First-principles data

We ran r²SCAN+rVV10 on the (001) surface of RhPt2 (I41/amd) (17.4 Å film) and found that its DOS within ~0.2 eV of E_F is 1.732 states/eV per atom. When a (100) thin film of Pt₄La₄Sr (thickness ≈ 10 Å, indices referred to the ordered cell, Sc substituted for the outermost La) is calculated with HSE06, the DOS within ~0.2 eV of E_F is 0.589 states/eV per atom. When the Ir₄Sc₂Mg₂B (101) surface (I4/mmm) (d_slab = 18.7 Å) is calculated with GAM, the DOS within ~0.2 eV of E_F is 0.272 states/eV per atom. When the (0001) surface of BaMo3Se3 (P63/m) (11.2 Å film) is calculated with HISS, the DOS within ~0.2 eV of E_F is 0.269 states/eV per atom.